Simulation summary

crystal	space group	method	result
tetragonal Cs2HgO2	I4/mmm, no. 139	r2SCAN+rVV10	crystal density 6.04 g/cm^3; decomposition energy (negative if stable) -221 meV atom⁻¹; cohesive energy per atom 2.80 eV/atom
KGaOS	Cmcm	r2SCAN+rVV10	crystal density 3.47 g/cm^3; decomposition energy (negative if stable) 23 meV atom⁻¹; cohesive energy per atom 4.12 eV/atom
orthorhombic Ba2Sr2GeTe2	Fdd2, no. 43	r2SCAN+rVV10	crystal density 5.04 g/cm^3; decomposition energy (negative if stable) 57 meV atom⁻¹; cohesive energy per atom 3.92 eV/atom
triclinic Cs3Ga2SiAsTe5	P-1, no. 2	r2SCAN+rVV10	crystal density 4.63 g/cm^3; decomposition energy (negative if stable) 58 meV atom⁻¹; cohesive energy per atom 3.15 eV/atom
monoclinic Cs10Ag5MnTa4Te20	C2/c, no. 15	r2SCAN+rVV10	crystal density 5.43 g/cm^3; decomposition energy (negative if stable) 35 meV atom⁻¹; cohesive energy per atom 3.52 eV/atom
triclinic Ga5Al3F22	P1, no. 1	r2SCAN+rVV10	crystal density 4.05 g/cm^3; decomposition energy (negative if stable) 35 meV atom⁻¹; cohesive energy per atom 4.76 eV/atom
hexagonal Pt2SbTe	P-6m2, no. 187	r2SCAN meta-GGA	crystal density 12.37 g/cm^3; decomposition energy (negative if stable) 110 meV atom⁻¹; cohesive energy per atom 4.35 eV/atom; N(E_F) 0.59 per eV per atom
NbNi4As2	P42/mnm	r2SCAN meta-GGA	crystal density 8.93 g/cm^3; decomposition energy (negative if stable) 24 meV atom⁻¹; cohesive energy per atom 4.74 eV/atom; N(E_F) 0.74 per eV per atom